First-principles data

Calculations on Ag1 Co2 In4 Ti4 (No. 10) (biaxially strained by +1.2% in the (001) plane) with r²SCAN yield a longest Ti–neighbour distance in the first coordination sphere of 2.580 Å and an ε_⊥ (normal to the (001) plane) of -0.904 %.

With PBEsol, we obtain for Cr2 Se2 Te2 Ti1 (No. 8) (-0.5% uniaxial strain parallel to [100]) a longest Ti–neighbour distance in the first coordination sphere of 2.799 Å and an average transverse strain of 0.109 %.

With r²SCAN, we obtain for N2 Ti1 Zr1 (No. 12) (-4.5% uniaxial strain parallel to [100]) a longest Ti–neighbour distance in the first coordination sphere of 2.285 Å and an average transverse strain of 1.294 %.

With r²SCAN, we obtain for Ti2NbSb (Ama2) (-2.25% biaxial strain in the (001) plane) a longest Ti–neighbour distance in the first coordination sphere of 3.421 Å and an ε_⊥ (normal to the (001) plane) of 2.684 %.

With r²SCAN, we obtain for Al6 Ni1 Pt1 Ti4 (No. 44) (biaxially strained by +0.5% in the (001) plane) a longest Ti–neighbour distance in the first coordination sphere of 2.942 Å and an ε_⊥ (normal to the (001) plane) of -0.435 %.

Calculations on Ba3 O9 Ti2 Zr1 (No. 38) (biaxially strained by -1% in the (001) plane) with PBEsol yield a longest Ti–neighbour distance in the first coordination sphere of 2.043 Å and an ε_⊥ (normal to the (001) plane) of 0.715 %.

With r²SCAN, we obtain for Mo3 N4 Ti1 (No. 10) (biaxially strained by +1.5% in the (001) plane) a longest Ti–neighbour distance in the first coordination sphere of 2.161 Å and an ε_⊥ (normal to the (001) plane) of -0.757 %.

With r²SCAN, we obtain for Mo14 Nb1 Ti1 (No. 65) (+3% uniaxial strain parallel to [001]) a longest Ti–neighbour distance in the first coordination sphere of 2.823 Å and an average transverse strain of -0.905 %.

With r²SCAN, we obtain for Al5 Pt3 Ti1 (No. 44) (+2% uniaxial strain parallel to [100]) a longest Ti–neighbour distance in the first coordination sphere of 2.586 Å and an average transverse strain of -0.625 %.

With r²SCAN, we obtain for Hf1 Li4 Na4 O8 Ti1 (No. 2) a longest Ti–neighbour distance in the first coordination sphere of 2.054 Å.

With r²SCAN, we obtain for ZrTi6C2N5 (Cm) (-1% uniaxial strain along [010]) a longest Ti–neighbour distance in the first coordination sphere of 2.270 Å and an average transverse strain of 0.209 %.

With r²SCAN, we obtain for Al3 Hf4 Ti1 (No. 69) (biaxially strained by +1.5% in the (001) plane) a longest Ti–neighbour distance in the first coordination sphere of 3.124 Å and an ε_⊥ (normal to the (001) plane) of -1.544 %.

Calculations on Co1 Ge3 Pd2 Ti3 (No. 38) (biaxially strained by +0.5% in the (001) plane) with r²SCAN yield a longest Ti–neighbour distance in the first coordination sphere of 3.425 Å and an ε_⊥ (normal to the (001) plane) of -0.492 %.

Calculations on TiIrSi (Pnma) (+0.5% uniaxial strain along [001]) with r²SCAN yield a longest Ti–neighbour distance in the first coordination sphere of 2.907 Å and an average transverse strain of -0.164 %.

Calculations on Ir1 O8 Ti2 W1 (No. 35) (+1.5% uniaxial strain parallel to [001]) with r²SCAN yield a longest Ti–neighbour distance in the first coordination sphere of 2.058 Å and an average transverse strain of -0.517 %.

With PBEsol, we obtain for TiTa2NiSi4 (Pmm2) (at 6 GPa) a longest Ti–neighbour distance in the first coordination sphere of 2.843 Å and a ΔV/V_0 of -3.540 %.